HSE06@PBE run on ordered SnS₁.₅Se₀.₅ in P3m1, trigonal, V_S× (site 1 of 3), 24-atom cell finished: calculated widest gap near the Fermi level = 1.040 eV, calculated gap between filled and empty levels = 1.040 eV